| compound | symmetry | theory | total magnetic moment per atom [μ_B/atom] |
|---|---|---|---|
| cubic rubidium cadmium fluoride | Pm-3m | r2SCAN | 0.0 |
| Na2LiMg3Sb3 | P-6 | PBEsol | 0.0 |
| Cs2LiBiCl6 | Fm-3m | r²SCAN+rVV10 | 0.0 |
| InCu2Pd5 | P4/mmm | r2SCAN | 0.0 |
| In2ZnGeO6 | R3 | r2SCAN | 0.0 |
| La2ON | R-3m | r²SCAN+rVV10 | 0.0 |
| YOSe | P4/nmm | r2SCAN | 0.0 |
| Ag2Tl3SbTe4 | C2/m | r²SCAN+rVV10 | 0.0 |